Simulation summary

Calculations on the proton dissociation step [Cu(C2H8N2)(H2O)3]^2+ <=> [Cu(C2H8N2)(OH)(H2O)2]^+ + H^+ in water (ligand, in any protonation state: ethylenediamine) with r2SCAN-D4/SMD//B3LYP-D4 with 12 explicit outer waters (remark: the same calculation in ωB97M-V/SMD missed its lab check; the method's mean absolute error on like measurements is 2.6 log units) yield an acid dissociation constant (pKa) at 25 °C of 5.2. Calculations on the proton dissociation step [Al(C2H3O2)(H2O)5]^2+ <=> [Al(C2H3O2)(OH)(H2O)4]^+ + H^+ in water (ligand, in any protonation state: acetate) with DLPNO-CCSD(T)/CBS//B3LYP-D4 plus ωB97M-V/SMD solvation with no outer waters and a literature proton hydration energy (remark: the same calculation in ωB97M-V/SMD missed its lab check; the method's mean absolute error on like measurements is 4.4 log units) yield an acid dissociation constant (pKa) at 25 °C of 1.7. Calculations on the acid dissociation C3H8NO3⁺ ⇌ C3H7NO3 + H⁺ in water (ligand, in any protonation state: L-serinate) with PBE0-D3(BJ)/SMD//B3LYP-D4 with 12 explicit outer waters (remark: the method's mean absolute error on like measurements is 1.6 log units) yield an acid dissociation constant (pKa) at 25 °C of 1.8. With ωB97M-V/C-PCM//B3LYP-D4 with no outer waters and a literature proton hydration energy, we obtain for the aqueous equilibrium [Cu(SO4)(H2O)3]⁻ ⇌ [Cu(SO4)(OH)]²⁻ + 2 H2O + H⁺ (ligand, in any protonation state: sulfate) (remark: the same calculation in ωB97M-V/SMD missed its lab check) an acid dissociation constant (pKa) at 25 °C of 9.9. Calculations on the ionization equilibrium [Ir(OH)3(H2O)3]⁺ ⇌ H⁺ + [Ir(OH)4(H2O)2] in aqueous media with ωB97M-V/SMD//B3LYP-D4 with no outer waters and a literature proton hydration energy (remark: this method missed its lab check; the method's mean absolute error on like measurements is 4.1 log units) yield an acid dissociation constant (pKa) at 25 °C of -0.9 and a ΔG°_rxn(25 °C) of -4.9 kJ/mol. Calculations on the aqueous equilibrium [Fe(C2H7O7P2)(H2O)4]²⁺ + H2O ⇌ [Fe(C2H7O7P2)(OH)(H2O)4]⁺ + H⁺ (ligand, in any protonation state: 1-hydroxyethane-1,1-diphosphonate) with ωB97M-V/SMD//B3LYP-D4 with no outer waters and a literature proton hydration energy (remark: this method missed its lab check; the method's mean absolute error on like measurements is 4.1 log units) yield an acid dissociation constant (pKa) at 25 °C of -4.5 and a ΔG°_rxn(25 °C) of -25.6 kJ/mol. With ωB97M-V/SMD//B3LYP-D4 with 12 explicit outer waters, we obtain for the proton dissociation step [WO(OH)(H2O)4]^2+ <=> [WO(OH)2(H2O)3]^+ + H^+ in water (remark: this method missed its lab check; the method's mean absolute error on like measurements is 1.6 log units) an acid dissociation constant (pKa) at 25 °C of 0.1 and a ΔG°_rxn(25 °C) of 0.7 kJ/mol. Calculations on the ionization of the monoanion [WO3(OH)]⁻ to the dianion [WO4]²⁻ and H⁺ in aqueous media with r2SCAN-D4/SMD//B3LYP-D4 with 12 explicit outer waters (remark: the same calculation in ωB97M-V/SMD missed its lab check; the method's mean absolute error on like measurements is 2.6 log units) yield an acid dissociation constant (pKa) at 25 °C of 2.7. With r2SCAN-D4/SMD//B3LYP-D4 with no outer waters and a literature proton hydration energy, we obtain for the acid dissociation [SbF(OH)2(H2O)] ⇌ [SbF(OH)3]⁻ + H⁺ in water (remark: the same calculation in ωB97M-V/SMD missed its lab check; the method's mean absolute error on like measurements is 4.0 log units) an acid dissociation constant (pKa) at 25 °C of 9.6. With LC-ωPBE-D3(BJ)/SMD//B3LYP-D4 with no outer waters and a literature proton hydration energy, we obtain for [Rh(H2O)6]³⁺(aq) ⇌ [Rh(OH)(H2O)5]²⁺(aq) + H⁺(aq) (remark: the same calculation in ωB97M-V/SMD missed its lab check; the method's mean absolute error on like measurements is 4.1 log units) an acid dissociation constant (pKa) at 25 °C of -2.3. With r2SCAN-D4/SMD//B3LYP-D4 with 12 explicit outer waters, we obtain for the acid dissociation [Sb(C2H3O2)(OH)2(H2O)] ⇌ [Sb(C2H3O2)(OH)3]⁻ + H⁺ in water (ligand, in any protonation state: acetate) (remark: the same calculation in ωB97M-V/SMD missed its lab check; the method's mean absolute error on like measurements is 2.6 log units) an acid dissociation constant (pKa) at 25 °C of 4.5. With DLPNO-CCSD(T)/CBS//B3LYP-D4 plus ωB97M-V/SMD solvation with no outer waters and a literature proton hydration energy, we obtain for the aqueous equilibrium [Ga(NO3)(H2O)5]²⁺ ⇌ [Ga(NO3)(OH)(H2O)4]⁺ + H⁺ (ligand, in any protonation state: nitrate) (remark: the same calculation in ωB97M-V/SMD missed its lab check; the method's mean absolute error on like measurements is 4.4 log units) an acid dissociation constant (pKa) at 25 °C of -2.1. Calculations on the acid dissociation [SnCl(OH)3(H2O)2] ⇌ [SnCl(OH)4(H2O)]⁻ + H⁺ in water with r2SCAN-D4/SMD//B3LYP-D4 with no outer waters and a literature proton hydration energy (remark: the same calculation in ωB97M-V/SMD missed its lab check; the method's mean absolute error on like measurements is 4.0 log units) yield an acid dissociation constant (pKa) at 25 °C of 4.9. Calculations on the proton dissociation step [Zn(C6H5N3)(H2O)5]^2+ <=> [Zn(C6H4N3)(H2O)5]^+ + H^+ in water (ligand, in any protonation state: benzotriazole) with ωB97M-V/C-PCM//B3LYP-D4 with no outer waters and a literature proton hydration energy (remark: the same calculation in ωB97M-V/SMD missed its lab check) yield an acid dissociation constant (pKa) at 25 °C of 1.6. With r2SCAN-D4/SMD//B3LYP-D4 with no outer waters and a literature proton hydration energy, we obtain for the acid dissociation [TaF4(OH)(H2O)] ⇌ [TaF4(OH)2]⁻ + H⁺ in water (remark: the same calculation in ωB97M-V/SMD missed its lab check; the method's mean absolute error on like measurements is 4.0 log units) an acid dissociation constant (pKa) at 25 °C of -2.3. With LC-ωPBE-D3(BJ)/SMD//B3LYP-D4 with no outer waters and a literature proton hydration energy, we obtain for the aqueous equilibrium [BaF(H2O)7]⁺ + H2O ⇌ [BaF(OH)(H2O)7] + H⁺ (remark: the same calculation in ωB97M-V/SMD missed its lab check; the method's mean absolute error on like measurements is 4.1 log units) an acid dissociation constant (pKa) at 25 °C of 22.4.